Simulation summary

At the r²SCAN+rVV10 on rev-vdW-DF2 geometries level, an ordered monolayer of the alcohol C10H5F17O (R-OH → RO* + ½ H2, R = 1H,1H,2H,2H-perfluorodecyl) on bare Ni(111) (remark: this kind of calculation missed its lab check) shows a SAM packing density with the lowest energy per adsorbate (2.4 vs 2.75 vs 3.21) of 3.21 molecules/nm².